Computed values

At the ωB97X-D3(BJ) level, the transition state of the gas-phase protolysis TaBr5 + (CH3)3CNH2 → Ta((CH3)3CNH)Br4 + HBr (singlet path) shows a H-Br distance (forming bond) of 1.51 Å and a H-Br Mayer bond order (forming bond) of 0.76.
At the ωB97X-D3(BJ) level, the transition state for the gas-phase protolysis reaction SiBr3Cl + HCl → SiBr2Cl2 + HBr (on the singlet surface) shows a H-Br distance (forming bond) of 1.86 Å and a H-Br Mayer bond order (forming bond) of 0.30.